First-principles data

Formula; Method; Remark; Harmonic heat capacity (500 K) [J/(g K)]; Harmonic heat capacity (600 K) [J/(g K)]
amorphous Al54Hf32Ta14 oxide; r2SCAN+rVV10; a learned potential made the glass; 0.476; 0.497
non-crystalline In0.66Zn0.16Ga0.11Sn0.07Ox; r2SCAN+rVV10; a learned potential made the glass; 0.444; 0.456